Formula & Symmetry & Case & Theory & Remark & Result \\
\hline
amorphous MoO$_{3}$ with 4.1 × 10¹⁴ OH/cm² (model of Mo native oxide) & - & reaction Ru(EtCp)(NC4H4) → C11H12NRu* + H* (by C-H scission; Ru(EtCp)(NC4H4) = (ethylcyclopentadienyl)(pyrrolyl)ruthenium), 1.46 nm² cell, gas at 10 Pa & transition-state theory on optB88-vdW//r²SCAN+rVV10 & r2SCAN+rVV10 missed its lab check on sticking probabilities; an upper limit; from a constrained structure, not a true saddle; its electronic state is in doubt; one patch of a glass that a learned potential made; with estimated vibrations & log10(k/s⁻¹) from the adsorbed state at 250 °C -12.4 \\
adlayer of Cp on W(110) & - & 1.14 nm² cell & rev-vdW-DF2 & lies above a mixture of thinner and denser layers in rev-vdW-DF2 & work function at a coverage of 2.6 per nm² 3.55 eV; layer-averaged Bader charge of the adsorbates at a surface density of 2.6 nm⁻² -1.23 e \\
reaction Al(CH3CH(CH2)CH3)3F* + TiF3* → Al(CH3CH(CH2)CH3)2F* + Ti(CH3CH(CH2)CH3)F3* on Al-terminated γ-TiAl(110) & - & - & r²SCAN+rVV10//rev-vdW-DF2 & the same calculation in rev-vdW-DF2 missed its lab check; the energy of spin polarization is rev-vdW-DF2's; the slab's lower magnetic state isn't used & activation barrier with respect to the separately adsorbed reactants 0.25 eV \\
breakup of the free negative ion AlFI$_{2}$⁻ into AlFI and I⁻ fragments & - & - & ωB97M-V//ωB97X-D3(BJ) & not checked against measurements & ΔE$_{diss}$(0 K) 1.92 eV \\
amorphous HfO$_{2}$ with 6.7 OH/nm² & - & H2O adsorbed on a full inhibitor layer of trimethoxy(propyl)silane (bound by Si(nPr)(OMe)3 + H* → SiC5H13O2* + CH4O; 2.5 per nm²), 1.19 nm² cell, gas at 10 Pa & transition-state theory on optB88-vdW//r²SCAN+rVV10 & r2SCAN+rVV10 missed its lab check on layers' densities and losses; one patch of a glass that a learned potential made & log10 of the equilibrium fractional coverage by the intact molecule at 250 °C, ignoring reactions -6.4 \\
reaction Ir(C2H4)2(Cp)* → Ir(cyclo[CCHCHCHCH])(C2H4)2* + H* on Al/Ir-terminated IrAl(110) & - & - & harmonic transition-state theory on RPBE//rev-vdW-DF2 & the reactant is unbound in this method, so this means little & log10(k$_{1}$/s⁻¹), forward step, T = 200 °C 10.3; log10(k$_{1}$/s⁻¹), forward step, T = 300 °C 10.6; log10(k$_{1}$/s⁻¹), forward step, T = 400 °C 10.9 \\
interstitial N$_{2}$ molecule in amorphous In-Ga-Zn oxide (In:Ga:Zn = 1:3:2) & - & at a site beside a void where it rests at charge 0 as an N2 molecule, with N bonded to Zn at 2.29 Å, and N bonded to no metal, Fermi level at the conduction band minimum, against N2 gas & DD-PBE0 & a learned potential made the glass; not checked against measurements; without dispersion; one site in one model & formation energy of the defect in the 0 charge state 1.90 eV \\
non-crystalline InGaZnO$_{4}$ formed by cooling at 3 kelvin per picosecond & - & O atom (bonded to 1 Ga and 3 Zn; 3.97 Å from the defect) at interstitial H (charge -1; as H on metal; nearest metals Zn at 1.8 Å, In at 1.9 Å, Zn at 2.5 Å, In at 3.4 Å and Zn at 3.5 Å) & HSE06 on r²SCAN geometries & such values missed their lab check; a learned potential made the glass; usually not the lowest form at this charge; includes a lasting rearrangement of the glass & C_Q(¹⁷O) 2.26 MHz \\
beta-Ga2O3 & C2/m & Be on Ga's site next to Cl on O's site, charge 0, at a 4-fold site of Ga and a 3-fold site of O, Cs symmetry, local vibrational mode: the highest of 2 & RPBE at r²SCAN's lattice & its lab check passed, but had no case like this & harmonic vibrational frequency 884 cm-1 \\
ordered Ge$_{0.25}$Si$_{0.75}$ & P$\bar{4}$m2 & substitutional Mo impurity at the Si site, an ordered alloy, on the 1c site with 4 Si neighbours at a mean 2.36 Å, with the pure elements as reservoirs & rev-vdW-DF2 with HSE06 band edges & not checked against measurements & energy of defect formation with the Fermi level at the gap centre 3.07 eV; q minimizing the formation energy E$_{f}$(q) at E$_{F}$ = E$_{g}$/2 above the VBM 0.00 e \\
CCCC* + C2* formation from open-chain C6* on TaSi$_{2}$(10$\bar{1}$2) with Si termination & - & chain-C6: a chain of bare carbon atoms & harmonic transition-state theory on optB88-vdW//rev-vdW-DF2 & the same calculation in rev-vdW-DF2 missed its lab check on barriers & log10(k$_{1}$/s⁻¹), forward step, T = 200 °C -0.5; log10(k$_{1}$/s⁻¹), forward step, T = 300 °C 2.0; log10(k$_{1}$/s⁻¹), forward step, T = 400 °C 3.7; log10 k$_{b}$ (s⁻¹ per site, unit coverages) at 300 °C 2.0 \\
clean GaAs(001)-β2(2×4) & - & neutral In atom on Ga's site, 2.55 nm² cell & ωB97M-V//r²SCAN+rVV10 & r2SCAN+rVV10 missed its lab check & segregation energy from the sixth atomic layer to the second atomic layer (a fourfold site) (negative if favourable) -0.11 eV; segregation energy from the sixth atomic layer to the second atomic layer (a threefold site) (negative if favourable) -0.05 eV; segregation energy from the sixth to the fourth atomic layer, negative if favourable -0.14 eV \\